First-principles data

When Pd on In's site in zinc-blende InAs [F-43m] is calculated with r²SCAN+rVV10, the distance from the Pd atom to its nearest neighbour, As (charge 0) is 2.44 Å and the displacement of the Pd atom from the lattice site (charge 0) is 0.03 Å.

When HCl adsorbed on bare bixbyite In2O3(111) (coverage 0.56 per nm², intact) is calculated with HSE06-D3//r²SCAN+rVV10 (remark: not checked against measurements; at best metastable, as a reacted form is lower in r2SCAN+rVV10), the adsorption energy (negative if bound) is -0.37 eV.